Ta₃W₂Nb [P4/mmm] / PET-OMat-S (machine-learned potential) / bulk modulus B_0: 211 GPa
CdHg₂ZnS₄ [Cm], under uniaxial strain of -1% in the [100] direction / PBEsol / volume: 23.4 A^3/atom
MgHgS₂ [R3m] / PBEsol / θ_D from elastic constants: 211.4 K
LiSr2AgAs2 [P-6m2] / r2SCAN / orientationally averaged effective hole mass (harmonic average): 0.112 m_e
MoVSe₄ [P-6m2] / LDA / volume: 18.9 A^3/atom
Hf2TiN3 [I4/mmm] / HSE06 / volume: 11.0 A^3/atom
BaSrTiS₄ [P2₁/m] / SCAN+rVV10 (remark: doubtful: it includes the strain energy of another functional's geometry) / formation energy: -2.14 eV per atom
Ta₂Pb [I4/mmm] / SOGGA / wavenumber of the lowest-lying optical phonon at the Brillouin zone centre (negative if imaginary): 123.1 1/cm